{"compound": "Ca6RhGa2", "space_group": "P-62m, hexagonal", "method": "DFT (r2SCAN)", "states at the Fermi level per eV per atom of its element (Ca 3d)": 0.27, "states at the Fermi level per eV per atom of its element (Rh 4d)": 0.047, "states at the Fermi level per eV per atom of its element (Ga 4s)": 0.021, "states at the Fermi level per eV per atom of its element (Ga 4p)": 0.69}
{"compound": "Ti3Ta4W2", "space_group": "P-1", "method": "DFT (r2SCAN)", "net spin moment (with spin-orbit coupling) [μB per formula unit]": 1.58}